Computed values

| Crystal | Space group | System | Method | Remark | Result |
|---|---|---|---|---|---|
| SrLaIr2Ga2 | P-3m1 | (11-20) surface, 4.3 Å film | DFT (PBEsol) | - | workfunction 3.04 eV |
| (112̄0) BiGa₄In surface | P6/mmm | 7.1 Å film | r2SCAN meta-GGA | - | workfunction 4.11 eV |
| α′-Ag₃In | - | - | rSCAN | - | computed bandgap 0.00 eV |
| (001) PtV₂ surface | Fmmm | 5.9 Å film | HSE06 hybrid DFT | doubtful: it includes the strain energy of another functional's geometry | surface energy 3.51 J/m² |
| Ni2P2O7 | C2/m | (110) surface, 5.0 Å film | BEEF-vdW | not the ground state | largest atomic spin magnetic moment 1.611 μB |
| AuY₂Zn₇ | C222 | - | r²SCAN+rVV10 | - | density of states N(E) averaged over approximately E_F ± 0.4 eV 0.484 states/eV per atom |
| Ag₅Ga₆Mg | C2/m | - | PET-OMAD-S (machine-learned potential) | without LO-TO splitting | top zone-centre optical mode 247 cm⁻¹ |
| ordered Ca₄Mg₂.₅Zn₀.₅ | Cmmm | - | DFT (PBEsol) | - | ΔH_f -0.05 eV/atom |
| MoIr3 | P63/mmc | Ca substituting for Ir, 1 in 18 | DFT (PBEsol) | - | density of states N(E) averaged over approximately E_F ± 0.4 eV 0.686 states/eV per atom |
| β-B2O3 | Cmc21 | (010) surface, 6.9 Å film | GAM | - | electron affinity 1.02 eV |
| tetragonal N₃Nb₄ | - | Mg_Nb center (4-fold site), 1 in 20 | HSE06 hybrid DFT | - | substitutional energy 1.34 eV |
| (001) Br₆K₂V surface | C2/m | 17.8 Å film | r2SCAN meta-GGA | - | ionization potential (IP) 6.09 eV |
| Ba₅Co₅O₁₄ | P3̄m1 | - | HSE06 hybrid DFT | - | computed energy gap between occupied and unoccupied states 2.108 eV; largest atomic spin magnetic moment 3.098 μB |
| (110) Nb₂RuTa₂ surface | I4/mmm | 6.8 Å film | HSE06 hybrid DFT | doubtful: it includes the strain energy of another functional's geometry | surface energy 2.73 J/m² |
| CoNi₆Pt | P6̄m2 | - | MACE-MPA-0 (machine-learned potential) | - | G_Hill 86.02 GPa; Hill-averaged Young's modulus 227.2 GPa; frequency of the highest optical mode at Γ in the computed cell 266.3 cm⁻¹; excess enthalpy over a mechanical mixture of P63/mmc Ni₃Pt and P63/mmc Ni₃Co 13.51 meV atom⁻¹; Poisson's ratio ν_H in the Hill approximation 0.321; v_L (polycrystal) 5.487 km/s |
| (100) Al₂BaS₄ surface | I422 | 7.7 Å film | r²SCAN+D4 | - | electron affinity 2.59 eV |